DFT results

## Fe1 In2 O4 (I4_1/amd, tetragonal)
r²SCAN+U and PBEsol+U results
highest polar LO phonon frequency: 571 cm-1

## N3 Sr1 W1 (P1, triclinic)
r²SCAN+SOC results
remark: The undoped crystal's own electrons and holes change the coefficient by 10 μV/K or more up to 10¹⁸ per cm³ at 900 K, and the second set's often at heavier doping and lower temperature too. Those values hang on the gap, and on giving electrons and holes the same relaxation time. r2SCAN usually makes a gap too narrow. HSE06 gives these bands a gap of 1.92 eV
thermoelectric power of the undoped crystal at 600 K: -361 uV/K
thermoelectric power of the undoped crystal at 900 K: -345 uV/K

## GeSe (germanium monoselenide) (R-3m, rhombohedral), n-type carriers
HSE06+SOC results
Seebeck coefficient at 300 K and a carrier concentration of 1e+18 cm⁻³: -341 uV/K
Seebeck coefficient at 300 K and a carrier concentration of 1e+19 cm⁻³: -317 uV/K
Seebeck coefficient at 300 K and a carrier concentration of 1e+20 cm⁻³: -142 uV/K
Seebeck coefficient at 300 K and a carrier concentration of 1e+21 cm⁻³: -38 uV/K

## Ag2Cr3SbS8 (R-3m)
r²SCAN results
root-mean-square displacement of sulfur along the c axis at 298 K: 0.086 angstrom
u_rms of S perpendicular to c at 298 K: 0.086 angstrom

## As1 Ca1 Mg2 Sb1 (P3m1, trigonal), holes
r²SCAN+SOC results
remark: The undoped crystal's own electrons and holes change the coefficient by 10 μV/K or more up to 10¹⁸ per cm³ at 900 K, and the second set's often at heavier doping and lower temperature too. Those values hang on the gap, and on giving electrons and holes the same relaxation time. r2SCAN usually makes a gap too narrow. HSE06 gives these bands a gap of 1.36 eV
Seebeck coefficient at 600 K and a carrier concentration of 1e+18 cm⁻³: 534 uV/K
Seebeck coefficient at 600 K and a carrier concentration of 1e+19 cm⁻³: 340 uV/K
Seebeck coefficient at 600 K and a carrier concentration of 1e+20 cm⁻³: 167 uV/K
Seebeck coefficient at 600 K and a carrier concentration of 1e+21 cm⁻³: 55 uV/K

## MnGaIrO6 (C2/c), at 300 K
r²SCAN+U results
κ_L ∥ a (within one 100 nm grain): 6.2 W m-1 K-1
b-axis lattice thermal conductivity of a single 100 nm grain: 6.7 W m-1 K-1
c-axis κ_ph within one 100 nm crystallite: 4.8 W m-1 K-1

## SrLaFeTiO6 (F-43m)
HSE06 results
electronic dielectric constant: 5.10
optical index n: 2.26
birefringence δ: 0.000
optical reflectivity at photon energies below E_g: 0.149
electronic polarizability α_e: 16.6 Å³ per formula unit

## Ga1 Mg2 Rh4 Sn1 (P4/mmm, tetragonal)
PBEsol+SOC results
plasma frequency ω_p: 4.4 eV
r.m.s. band velocity at the Fermi level: 0.71 ×10⁶ m/s
N_↑(E_F) + N_↓(E_F): 0.21 per eV per atom
EPC constant λ: 0.06
λ_tr: 0.08
phonon energy ħω where cumulative λ_tr(ω) reaches λ_tr/2: 17 meV

## Al2 Cu2 S1 Se3 (C2, monoclinic), at 600 kelvin
r²SCAN results
frequency ω at which the normalized cumulative κ_L of 100 nm grains reaches 50%: 43 cm-1
frequency ω at which the normalized cumulative κ_L of 100 nm grains reaches 90%: 98 cm-1

## Ba4 Nb2 O12 W1 (R3m, rhombohedral), at 600 kelvin
r²SCAN results
lattice thermal conductivity κ_L: 1.5 W m-1 K-1
lattice contribution to thermal conductivity in the isotopically pure limit: 1.5 W m-1 K-1
κ_ph with boundary scattering for 100 nm grains: 1.4 W m-1 K-1
lattice thermal diffusivity: 0.55 mm²/s
isochoric heat capacity per unit volume: 2.71 MJ/(m³ K)
anharmonic phonon line width in % of frequency (heat-capacity-weighted average): 7.8

## BiGeF7 (P21), holes
HSE06+SOC results
Seebeck coefficient at 900 K and a carrier concentration of 1e+18 cm⁻³: 685 uV/K
Seebeck coefficient at 900 K and a carrier concentration of 1e+19 cm⁻³: 487 uV/K
Seebeck coefficient at 900 K and a carrier concentration of 1e+20 cm⁻³: 292 uV/K
Seebeck coefficient at 900 K and a carrier concentration of 1e+21 cm⁻³: 121 uV/K

## BaBi2O5 (Cmcm), holes
r²SCAN+SOC results
remark: The undoped crystal's own electrons and holes change the coefficient by 10 μV/K or more up to 10²⁰ per cm³ at 300 K, up to 10²¹ at 600 K and up to 10²¹ at 900 K, and the second set's often at heavier doping and lower temperature too. Those values, of which some even have their sign reversed, hang on the overlap, and on giving electrons and holes the same relaxation time. r2SCAN can close a real gap. HSE06 gives these bands no gap
Seebeck coefficient at 300 K and a carrier concentration of 1e+18 cm⁻³: -8 uV/K
Seebeck coefficient at 300 K and a carrier concentration of 1e+19 cm⁻³: 1 uV/K
Seebeck coefficient at 300 K and a carrier concentration of 1e+20 cm⁻³: 72 uV/K
Seebeck coefficient at 300 K and a carrier concentration of 1e+21 cm⁻³: 74 uV/K